DFT results

When HfNiRu2B [P4/mmm] is calculated with r2SCAN+SOC, the magnetocrystalline anisotropy energy per unit volume is -0.12 MJ/m³, the magnetocrystalline anisotropy energy is -0.016 meV per magnetic atom and the spin magnetization is 0.16 T.
We ran r2SCAN on tetragonal Ga₂Pd₅Sn [I4/mcm, No. 140] and found that its bare plasma frequency ωpl is 4.75 eV, its root-mean-square Fermi velocity is 6.36 ×10⁵ m/s, its ρλ is 14.5 ×10⁻¹⁶ Ω m², its minimum unscreened plasma frequency is 4.28 eV, its ħω_p (max) is 4.96 eV and its best-axis ρλ is 13.4 ×10⁻¹⁶ Ω m².